Computed values

Crystal & Case & Functional & Remark & Shift of the valence band edge on doping (aligned at the host's cores) [eV] & Spectral weight kept by the valence band edge [%] & Share of the valence band edge on Zn [%] & Shift of the conduction band edge on doping (aligned at the host's cores) [eV] & Spectral weight kept by the conduction band edge [%] & Share of the conduction band edge on Zn [%] \\
\hline
F-43m GaSb containing 2.7×10²⁰ cm⁻³ of Zn_Ga defects (1.56% of Ga sites) & periodically repeated neutral impurity, at the pure host's r2SCAN+rVV10 lattice constants, SOC not included & TASK on r2SCAN geometries & not checked against measurements & 0.039 & 99 & 0.7 & 0.020 & 98 & 0.2 \\